Computed values

BaZrO3 (I4/mcm) by rigid-ion Morse (force field) (remark: doubtful) -> bulk modulus B0 181 GPa
Ag5Ga3Sr2 (P-4m2), neutral vacancy on the Sr sublattice, supercell of 30 atoms by r2SCAN -> average displacement of first-nearest-neighbor atoms away from the defect site -0.016 Å, displacement d_max of the most displaced host atom 0.071 Å
O9Sr3Ta2Ti (P-3m1), neutral vacancy on the Sr sublattice (site 1 of 2), supercell of 45 atoms by MS-PBEl -> density of electronic states g(E) within roughly 0.4 eV on either side of the Fermi level 0.202 states/eV per atom
AlFeMnMo (F-43m) by WC -> density of electronic states g(E) within roughly 0.4 eV on either side of the Fermi level 0.638 states/eV per atom
AgAt (1 1 0) (F-43m), d_slab = 7.0 Å by HISS -> ionization potential (IP) 6.27 eV
Fe3Ga3Mn2 (Pmmm), neutral vacancy on the Fe sublattice (site 2 of 3), 32-atom simulation cell, with respect to the elemental phases by r2SCAN -> energy of formation 1.25 eV
Pd2InO4 (C2/c) by r2SCAN -> density of electronic states g(E) within roughly 0.4 eV on either side of the Fermi level 0.305 states/eV per atom
CoNi4Pt4 (I4/mmm) by r2SCAN -> atomic volume 13.0 Å³ per atom
Bi4Sc5Sn (I4/m), Pb-on-Bi substitution, 1 out of 12 by HSE06 -> substitution energy 1.23 eV
Al2Au2BaMg (11-20) (P-3m1), d_slab = 9.0 Å by r2SCAN -> density of electronic states g(E) within roughly 0.2 eV on either side of the Fermi level 0.406 states/eV per atom
CaCuAs (P-62m), (10-10) surface, 11.7 Å film by MACE-MPA-0 (machine-learned potential) -> surface energy γ 0.83 J m-2
AsAuBi (0 0 1) (P213), d_slab = 9.8 Å by PBEsol+D3(BJ) -> density of electronic states g(E) within roughly 0.2 eV on either side of the Fermi level 0.326 states/eV per atom